Simulation summary

Ba3Sb2P4 [Cc] / DFT (r2SCAN) / net magnetic moment 0.00 μB per atom